* triclinic C₁₂H₁₂Br₂Cl₂AuN₂ [#2], uniaxial strain ∥ [100]: +2.4%: r2SCAN+D3(BJ) maximum first-shell bond length around chlorine 1.720 Å
* monoclinic CCl₃F₃Si [#12], P = 3 GPa: HSE06+D3 maximum first-shell bond length around chlorine 1.996 Å, relative volume change -19.59 %
* triclinic C₁₀H₆Cl₂N₂O₄ [#2]: r2SCAN+D3(BJ) maximum first-shell bond length around chlorine 1.722 Å
* monoclinic HfCl₄ [#13], -1% equibiaxial strain in (001): rev-vdW-DF2 maximum first-shell bond length around chlorine 2.651 Å, strain perpendicular to the (001) plane 0.496 %
* orthorhombic Cl [#64], uniaxial strain ∥ [100]: +0.75%: HSE06+D3 maximum first-shell bond length around chlorine 1.971 Å, mean strain normal to the load axis -0.319 %
* CH2ClI [Pna21]: r2SCAN+D3(BJ) maximum first-shell bond length around chlorine 1.771 Å